Simulation summary

r2SCAN on r2SCAN+rVV10 geometries gives a surface Y atom (bonded to 5 O, and to O of the adsorbate; 1.3 Å below the adsorbate-free surface's top heavy atom) beside the adsorbed product of the step OH* + CF3COOH → O2CCF3* + H2O on bixbyite-phase Y$_{2}$O$_{3}$(111) after hydroxylation, with 3.1 OH/nm² in bridging positions (θ = 0.52 nm⁻²) (remark: the product may have lower forms) a Bader charge of Y (ground state) of 2.22 e and a Bader charge of Y (with the core hole, counting its charge) of 2.54 e.